| crystal | space group | system | theory | remark | result |
|---|---|---|---|---|---|
| BaAu2F8 | I-4, No. 82 | p-type carriers | HSE06 + SOC | The holes are so heavy that they may hop rather than move in bands, which the calculation assumes | 900 K Seebeck coefficient when doped to 1e+18 carriers per cubic centimeter 855 μV K⁻¹; 900 K Seebeck coefficient when doped to 1e+19 carriers per cubic centimeter 657 μV K⁻¹; 900 K Seebeck coefficient when doped to 1e+20 carriers per cubic centimeter 458 μV K⁻¹; 900 K Seebeck coefficient when doped to 1e+21 carriers per cubic centimeter 259 μV K⁻¹ |
| ordered Mg0.5Zn0.5Se | I-42d, No. 122 | p-type carriers | r2SCAN + SOC | - | 600 K Seebeck coefficient when doped to 1e+18 carriers per cubic centimeter 652 μV K⁻¹; 600 K Seebeck coefficient when doped to 1e+19 carriers per cubic centimeter 455 μV K⁻¹; 600 K Seebeck coefficient when doped to 1e+20 carriers per cubic centimeter 263 μV K⁻¹; 600 K Seebeck coefficient when doped to 1e+21 carriers per cubic centimeter 111 μV K⁻¹ |
| Ba3YIrO6 | R-3c, No. 167 | p-type carriers | r2SCAN + SOC | The holes are so heavy that they may hop rather than move in bands, which the calculation assumes | 900 K Seebeck coefficient when doped to 1e+18 carriers per cubic centimeter 796 μV K⁻¹; 900 K Seebeck coefficient when doped to 1e+19 carriers per cubic centimeter 598 μV K⁻¹; 900 K Seebeck coefficient when doped to 1e+20 carriers per cubic centimeter 399 μV K⁻¹; 900 K Seebeck coefficient when doped to 1e+21 carriers per cubic centimeter 195 μV K⁻¹ |
| Sr7Mn4O13 | P21/c, No. 14 | - | r2SCAN+U and HSE06 | - | ε(0) 14.7 |
| Na2CuV2O4F6·2H2O | P21/c, No. 14 | - | r2SCAN and HSE06 | - | ν of the strongest IR band 3581 cm^-1; absolute infrared intensity of the most intense band 855 km/mol; sum of infrared (IR) band intensities 10500 km/mol; highest polar LO phonon frequency 3603 cm^-1 |
| metanatrolite (Na2Al2Si3O10) | C2 | - | r²SCAN | - | powder d_eff 0.10 pm/V; largest second-harmonic generation d coefficient for all-parallel polarisations 0.15 pm/V; Miller's delta 0.037 pm/V |
| AgAuAl2O4 | P-6m2, No. 187 | - | r²SCAN | - | highest polar LO phonon frequency 818 cm^-1 |
| Hf2TiNi2Pd2As4 | Pm, No. 6 | absolute temperature 300 K | r²SCAN | - | median phonon mean free path for heat conduction 61 nm; median velocity of the phonons responsible for heat conduction 2.4 km/s; τ_median of heat-conducting phonons 20 ps |